Computed values

## Zr4C3P (space group R-3m, rhombohedral)
r2SCAN+SOC results
N(E) within ~0.4 eV of EF: 0.162 states/eV per atom

## Rh2ZnGe (space group Fm-3m), neutral Ge-on-Zn antisite, 32-atom cell
r2SCAN results
N(E) within ~0.4 eV of EF: 0.544 states/eV per atom

## Co2NiB (space group C2, monoclinic), Pd substituting for Ni (PdNi), substitution level 1/8
PBEsol results
N(E) within ~0.4 eV of EF: 1.019 states/eV per atom
spin polarisation near the Fermi level: -49.81 %
cell spin magnetic moment: 20.4 Bohr magnetons
maximum site-projected spin moment: 1.526 Bohr magnetons

## TaNbMo5P7 (space group P3m1)
r2SCAN-L results
N(E) within ~0.4 eV of EF: 0.441 states/eV per atom

## PdAgTl2Cl6 (space group Fm-3m, cubic), neutral Tl-on-Ag antisite (TlAg), 40-site supercell
LDA results
N(E) within ~0.4 eV of EF: 0.223 states/eV per atom

## K3Ta2PbO9 (space group P-3m1, trigonal)
PBEsol results
N(E) within ~0.4 eV of EF: 0.457 states/eV per atom

## Y3NiAl3Ge2 (space group P31m, trigonal), neutral Y vacancy defect (VY), 27-site supercell
HSE06 results
N(E) within ~0.4 eV of EF: 0.339 states/eV per atom

## ZnMnAsO (space group P4/nmm)
r2SCAN+rVV10 results
remark: doubtful
N(E) within ~0.4 eV of EF: 0.326 states/eV per atom